Relaxed structures from a DFT study of these cases:
- a 2-atom Zn cluster on bare rutile TiO2(110)
- a single Zn adatom on bare rutile TiO2(110)
- a 3-atom Zn cluster on bare rutile TiO2(110)
- a 4-atom Zn cluster on bare rutile TiO2(110)
- a 5-atom Zn cluster on bare rutile TiO2(110)
- a 6-atom Zn cluster on bare rutile TiO2(110)

They can include metastable forms and reference structures, such as a clean host or a free molecule. Learned potentials proposed many of the starting structures, and made any amorphous part.

A slab (H12O78Ti36Zn6, net moment 2.3 μB), relaxed in rev-vdW-DF2 with the first 54 atoms held:
132
Lattice="10.9719 0 0 3.3121 10.4601 0 0 0 28.6" pbc="T T F"
H 0.693 0.504 2
H 3.074 2.247 2
H 5.455 3.991 2
H 7.836 5.734 2
H 10.216 7.477 2
H 12.597 9.221 2
H 6.2 1.511 2.433
O 2.484 1.582 2.391
O 4.865 3.325 2.391
H 8.581 3.255 2.433
H 10.962 4.998 2.433
O 7.245 5.068 2.391
H 2.371 6.741 2.433
O 9.626 6.812 2.391
H 4.751 8.485 2.433
O 12.007 8.555 2.391
H 7.132 10.228 2.433
O 3.415 10.298 2.391
O 6.676 0.872 3.001
O 9.057 2.615 3.001
O 11.438 4.358 3.001
O 2.846 6.102 3.001
O 5.227 7.845 3.001
O 7.608 9.588 3.001
Ti 0 0 4.27
Ti 5.486 0 4.27
O 9.032 0.152 4.27
O 4.321 1.591 4.27
Ti 2.381 1.743 4.27
Ti 7.867 1.743 4.27
O 11.413 1.895 4.27
O 6.701 3.335 4.27
Ti 4.761 3.487 4.27
Ti 10.247 3.487 4.27
O 2.821 3.639 4.27
O 9.082 5.078 4.27
Ti 1.656 5.23 4.27
Ti 7.142 5.23 4.27
O 5.202 5.382 4.27
O 11.463 6.822 4.27
Ti 4.037 6.973 4.27
Ti 9.523 6.973 4.27
O 7.583 7.125 4.27
O 2.871 8.565 4.27
Ti 6.417 8.717 4.27
Ti 11.903 8.717 4.27
O 9.964 8.869 4.27
O 5.252 10.308 4.27
O 6.676 0.872 5.538
O 9.057 2.615 5.538
O 11.438 4.358 5.538
O 2.846 6.102 5.538
O 5.227 7.845 5.538
O 7.608 9.588 5.538
O 2.399 1.729 6.321
O 4.781 3.477 6.324
O 7.161 5.222 6.326
O 9.546 6.963 6.33
O 11.922 8.698 6.327
O 3.338 10.449 6.322
Ti 1.21 0.867 7.504
Ti 3.583 2.608 7.487
Ti 5.971 4.346 7.489
Ti 8.354 6.094 7.494
Ti 10.737 7.838 7.501
Ti 7.628 9.585 7.534
Ti 13.112 9.586 7.482
O 8.641 0.701 7.575
O 4.742 1.026 7.59
O 11.015 2.442 7.582
Ti 9.069 2.604 7.589
O 7.121 2.769 7.598
O 2.423 4.187 7.587
Ti 11.453 4.354 7.597
O 9.498 4.51 7.585
O 4.812 5.932 7.582
O 11.885 6.256 7.606
O 7.192 7.673 7.58
Ti 5.23 7.827 7.551
O 3.298 8 7.596
O 9.569 9.412 7.576
O 5.676 9.742 7.596
Ti 6.691 0.861 7.68
Ti 2.862 6.093 7.703
O 2.398 1.747 8.886
O 4.767 3.493 8.891
O 7.16 5.215 8.899
O 9.545 6.954 8.898
O 11.923 8.722 8.901
O 3.316 10.454 8.887
O 6.71 0.844 9.621
O 9.059 2.603 9.622
O 11.419 4.346 9.607
O 2.868 6.089 9.637
O 5.24 7.801 9.6
O 7.662 9.583 9.579
Ti 2.424 1.706 10.69
Ti 4.754 3.509 10.681
Ti 7.158 5.193 10.691
Ti 9.575 6.936 10.69
Ti 6.485 8.602 10.716
Ti 11.934 8.729 10.699
Ti 3.321 10.439 10.681
Ti 10.293 3.527 10.891
Ti 7.874 1.756 10.962
Ti 1.737 5.298 11.023
O 7.636 7.081 11.012
O 5.265 10.312 11.001
Ti 8.798 10.37 11.011
O 9.062 0.124 11.11
O 4.332 1.624 11.051
O 11.455 1.853 11.064
O 6.685 3.342 11.052
O 2.855 3.607 11.066
O 9.084 5.09 11.077
O 5.266 5.364 11.089
O 11.466 6.838 11.069
O 2.875 8.582 11.076
O 9.992 8.811 11.065
Ti 4.087 7.003 11.159
O 6.661 0.866 12.234
O 9.052 2.597 12.205
O 11.491 4.293 12.211
O 2.882 6.089 12.208
O 5.307 7.962 12.192
O 7.568 9.613 12.168
Zn 5.801 9.688 13.206
Zn 1.503 3.095 13.354
Zn 9.953 1.541 13.49
Zn 5.445 1.391 13.616
Zn 0.982 0.709 14.438
Zn 3.234 1.645 14.403

A slab (H12O78Ti36Zn6), relaxed in PBEsol with the first 54 atoms held:
132
Lattice="10.9719 0 0 3.3121 10.4601 0 0 0 28.6" pbc="T T F"
H 0.693 0.504 2
H 3.074 2.247 2
H 5.455 3.991 2
H 7.836 5.734 2
H 10.216 7.477 2
H 12.597 9.221 2
H 6.2 1.511 2.433
O 2.484 1.582 2.391
O 4.865 3.325 2.391
H 8.581 3.255 2.433
H 10.962 4.998 2.433
O 7.245 5.068 2.391
H 2.371 6.741 2.433
O 9.626 6.812 2.391
H 4.751 8.485 2.433
O 12.007 8.555 2.391
H 7.132 10.228 2.433
O 3.415 10.298 2.391
O 6.676 0.872 3.001
O 9.057 2.615 3.001
O 11.438 4.358 3.001
O 2.846 6.102 3.001
O 5.227 7.845 3.001
O 7.608 9.588 3.001
Ti 0 0 4.27
Ti 5.486 0 4.27
O 9.032 0.152 4.27
O 4.321 1.591 4.27
Ti 2.381 1.743 4.27
Ti 7.867 1.743 4.27
O 11.413 1.895 4.27
O 6.701 3.335 4.27
Ti 4.761 3.487 4.27
Ti 10.247 3.487 4.27
O 2.821 3.639 4.27
O 9.082 5.078 4.27
Ti 1.656 5.23 4.27
Ti 7.142 5.23 4.27
O 5.202 5.382 4.27
O 11.463 6.822 4.27
Ti 4.037 6.973 4.27
Ti 9.523 6.973 4.27
O 7.583 7.125 4.27
O 2.871 8.565 4.27
Ti 6.417 8.717 4.27
Ti 11.903 8.717 4.27
O 9.964 8.869 4.27
O 5.252 10.308 4.27
O 6.676 0.872 5.538
O 9.057 2.615 5.538
O 11.438 4.358 5.538
O 2.846 6.102 5.538
O 5.227 7.845 5.538
O 7.608 9.588 5.538
O 2.399 1.73 6.314
O 4.781 3.479 6.316
O 7.157 5.223 6.312
O 9.556 6.971 6.314
O 11.914 8.703 6.317
O 3.328 10.439 6.314
Ti 1.198 0.851 7.456
Ti 6.678 0.855 7.521
O 11.015 2.436 7.546
Ti 3.58 2.615 7.466
O 2.426 4.18 7.543
Ti 5.98 4.353 7.469
Ti 8.358 6.125 7.453
Ti 10.745 7.838 7.525
Ti 13.085 9.571 7.484
O 8.638 0.701 7.553
O 4.743 1.035 7.551
Ti 9.075 2.616 7.568
O 7.121 2.778 7.559
Ti 11.444 4.346 7.623
O 9.502 4.513 7.559
O 4.808 5.929 7.558
Ti 2.87 6.094 7.569
O 11.884 6.25 7.583
O 7.192 7.68 7.562
Ti 5.238 7.839 7.641
O 3.293 7.989 7.575
O 9.574 9.422 7.566
O 5.673 9.745 7.574
Ti 7.616 9.587 7.662
O 2.395 1.738 8.862
O 4.76 3.493 8.862
O 7.149 5.237 8.856
O 9.514 6.958 8.854
O 11.939 8.707 8.864
O 3.339 10.451 8.851
O 6.664 0.883 9.508
O 9.081 2.626 9.544
O 11.457 4.307 9.561
O 2.879 6.036 9.558
O 5.26 7.836 9.573
O 7.617 9.623 9.572
Ti 2.387 1.723 10.644
Ti 4.74 3.527 10.643
Ti 7.15 5.257 10.637
Ti 3.355 10.417 10.632
Ti 7.781 1.804 10.72
Ti 9.579 6.907 10.661
Ti 11.856 8.791 10.702
Ti 1.704 5.208 10.793
Ti 5.47 0.072 10.939
O 9.086 0.141 10.949
O 6.673 3.365 10.945
O 11.45 6.803 10.88
O 9.988 8.839 10.914
O 4.311 1.637 11.024
O 11.457 1.844 11.004
Ti 10.241 3.395 11.005
O 2.844 3.605 11.012
O 9.051 5.069 11.005
O 5.222 5.343 11.032
Ti 4.068 7.004 10.995
O 7.614 7.082 10.99
O 2.892 8.606 10.977
Ti 6.437 8.675 10.986
O 5.279 10.338 11.012
O 6.759 0.866 12.033
O 9.04 2.526 12.124
O 11.411 4.343 12.121
O 2.75 6.191 12.118
O 5.245 7.849 12.097
O 7.747 9.512 12.156
Zn 12.585 7.426 13.166
Zn 8.544 1.044 13.32
Zn 9.111 8.577 13.261
Zn 10.762 5.408 13.544
Zn 11.603 9.452 14.384
Zn 10.595 7.377 14.783

A slab (H12O78Ti36Zn6, net moment 0.5 μB), relaxed in rev-vdW-DF2 with the first 54 atoms held:
132
Lattice="10.9719 0 0 3.3121 10.4601 0 0 0 28.6" pbc="T T F"
H 0.693 0.504 2
H 3.074 2.247 2
H 5.455 3.991 2
H 7.836 5.734 2
H 10.216 7.477 2
H 12.597 9.221 2
H 6.2 1.511 2.433
O 2.484 1.582 2.391
O 4.865 3.325 2.391
H 8.581 3.255 2.433
H 10.962 4.998 2.433
O 7.245 5.068 2.391
H 2.371 6.741 2.433
O 9.626 6.812 2.391
H 4.751 8.485 2.433
O 12.007 8.555 2.391
H 7.132 10.228 2.433
O 3.415 10.298 2.391
O 6.676 0.872 3.001
O 9.057 2.615 3.001
O 11.438 4.358 3.001
O 2.846 6.102 3.001
O 5.227 7.845 3.001
O 7.608 9.588 3.001
Ti 0 0 4.27
Ti 5.486 0 4.27
O 9.032 0.152 4.27
O 4.321 1.591 4.27
Ti 2.381 1.743 4.27
Ti 7.867 1.743 4.27
O 11.413 1.895 4.27
O 6.701 3.335 4.27
Ti 4.761 3.487 4.27
Ti 10.247 3.487 4.27
O 2.821 3.639 4.27
O 9.082 5.078 4.27
Ti 1.656 5.23 4.27
Ti 7.142 5.23 4.27
O 5.202 5.382 4.27
O 11.463 6.822 4.27
Ti 4.037 6.973 4.27
Ti 9.523 6.973 4.27
O 7.583 7.125 4.27
O 2.871 8.565 4.27
Ti 6.417 8.717 4.27
Ti 11.903 8.717 4.27
O 9.964 8.869 4.27
O 5.252 10.308 4.27
O 6.676 0.872 5.538
O 9.057 2.615 5.538
O 11.438 4.358 5.538
O 2.846 6.102 5.538
O 5.227 7.845 5.538
O 7.608 9.588 5.538
O 2.403 1.73 6.325
O 4.781 3.476 6.327
O 7.156 5.219 6.323
O 9.552 6.966 6.322
O 11.92 8.702 6.324
O 3.333 10.44 6.323
Ti 1.208 0.85 7.48
Ti 6.683 0.854 7.547
Ti 3.585 2.61 7.492
Ti 5.977 4.348 7.494
Ti 8.355 6.111 7.474
Ti 10.744 7.834 7.524
Ti 13.099 9.57 7.498
O 8.64 0.699 7.571
O 4.745 1.033 7.581
O 11.019 2.436 7.569
Ti 9.079 2.61 7.609
O 7.122 2.775 7.583
O 2.427 4.179 7.568
O 9.501 4.513 7.586
O 4.808 5.926 7.58
Ti 2.868 6.09 7.597
O 11.883 6.252 7.603
O 7.193 7.675 7.584
O 3.291 7.992 7.6
O 9.576 9.419 7.584
O 5.674 9.745 7.601
Ti 11.448 4.342 7.665
Ti 5.244 7.835 7.68
Ti 7.621 9.582 7.711
O 2.395 1.74 8.897
O 4.764 3.488 8.898
O 7.151 5.233 8.888
O 9.518 6.961 8.881
O 11.93 8.712 8.89
O 3.335 10.457 8.882
O 6.676 0.875 9.557
O 9.086 2.615 9.588
O 11.46 4.31 9.606
O 2.873 6.04 9.595
O 5.26 7.83 9.608
O 7.625 9.607 9.613
Ti 2.389 1.728 10.691
Ti 4.755 3.506 10.691
Ti 7.156 5.243 10.679
Ti 9.566 6.921 10.686
Ti 11.871 8.765 10.718
Ti 3.35 10.426 10.672
Ti 7.805 1.771 10.788
Ti 1.707 5.215 10.866
O 11.453 6.809 10.941
Ti 5.491 0.052 11.021
O 9.085 0.133 11.007
O 6.685 3.356 11.003
O 9.061 5.073 11.045
Ti 4.073 6.987 11.046
O 7.615 7.08 11.043
O 2.89 8.597 11.006
Ti 6.432 8.685 11.048
O 9.992 8.834 10.986
O 4.314 1.625 11.075
O 11.455 1.847 11.061
Ti 10.244 3.418 11.076
O 2.85 3.604 11.069
O 5.229 5.335 11.082
O 5.274 10.333 11.057
O 6.761 0.86 12.113
O 9.044 2.54 12.2
O 11.416 4.359 12.202
O 2.766 6.183 12.181
O 5.243 7.844 12.165
O 7.723 9.514 12.225
Zn 12.633 7.508 13.276
Zn 8.986 8.47 13.443
Zn 8.562 1.131 13.523
Zn 10.893 5.36 13.778
Zn 11.643 9.524 14.678
Zn 10.625 7.398 15.004
